Simulation summary

At the r2SCAN+rVV10 level, Mg-substituted Pbca Hf$_{0.5}$Zr$_{0.5}$O$_2$ (antipolar orthorhombic), Mg/(all cations) = 6.25%, compensating O vacancy site fraction = 3.12% (-2% biaxial strain relative to the polar phase's (001) plane, lowest-energy orientation for this phase, one Hf$_{15}$Zr$_{15}$Mg$_2$O$_{62}$ SQS cell) shows an ECN of Mg of 5.7, a mean bond length at Mg sites of 2.116 Å, an ECN of Hf of 6.7, a mean bond length at Hf sites of 2.124 Å, an ECN of Zr of 6.6 and a mean bond length at Zr sites of 2.139 Å.